Simulation summary

rev-vdW-DF2 gives CH2CHC adsorbed on Ru(0001) a nearest surface Ru distance from adsorbate C of 2.00 angstrom, a longest C–C bond in the adsorbed species of 1.45 angstrom and a maximum C-H bond length within the adsorbate of 1.14 angstrom.